Calculated properties

formula; space group; case; method; remark; energy of substitution [eV]
Ba2As (barium arsenide); I4/mmm; tin dopant on an arsenic site (Sn(As)), site fraction 1/10; LDA; doubtful: it includes the strain energy of another functional's geometry; 1.22
ordered Mg0.25Zn0.75S0.5Se0.5; P3m1; aluminum dopant on a zinc site (Al(Zn)) (site 4 of 6), site fraction 1/18; HSE06; doubtful: it includes the strain energy of another functional's geometry; 1.37
BaNb7O9 (barium niobium oxide); P4/mmm; selenium dopant on an oxygen site (Se(O)) (site 1 of 4), site fraction 1/18; SevenNet-l3i5 (machine-learned potential); -; 3.67
Ti3FeAl3Si2 (titanium iron aluminum silicide); P31m; arsenic dopant on a silicon site (As(Si)), site fraction 1/6; PBEsol; -; 0.04
CoPt7Ni6; C2/m; Pd substituting for Pt (site 1 of 4), 1 in 21; PBEsol; -; 0.21
intermetallic CrMnAl; I4mm; vanadium dopant on a chromium site, site fraction 1/9; r2SCAN; -; -0.56
chalcopyrite-type zinc germanium phosphide; -; iridium dopant on a zinc site (Ir(Zn)), site fraction 1/8; r2SCAN; doubtful; 0.97
1T-hafnium ditelluride; -; arsenic dopant on a tellurium site (As(Te)), site fraction 1/18; rev-vdW-DF2; -; 0.68
wurtz-kesterite Li2CoSnS4; -; iron dopant on a cobalt site (Fe(Co)), site fraction 1/4; r2SCAN; -; -0.07
Cu3AsSe4; I-42m; W substituting for Cu (site 2 of 2), 1 in 12; r2SCAN; -; 1.01
CuZn2GaTe4; I-42m; Bi substituting for Te, 1 in 16; OFR2; doubtful: it includes the strain energy of another functional's geometry; 1.52
AuCuIn2Te4 (gold copper indium telluride); I-42m; lead dopant on a gold site (Pb(Au)), site fraction 1/5; mBEEF; doubtful: it includes the strain energy of another functional's geometry; 0.64
AgAl5; P-3m1; Si substituting for Al (site 1 of 3), 1 in 20; TM; doubtful: it includes the strain energy of another functional's geometry; 0.25
Zr6FeSb2; P31m; Ta substituting for Zr (14-fold site), 1 in 18; r2SCAN; -; 0.42
intermetallic Ag2Cu; P-3m1; lithium dopant on a silver site (Li(Ag)) (site 1 of 3), site fraction 1/24; r2SCAN+SOC; doubtful: it includes the strain energy of another functional's geometry; -0.51
LiNbO2; P63/mmc; Ag substituting for Nb, 1 in 8; vdW-DF2; doubtful: it includes the strain energy of another functional's geometry; 6.10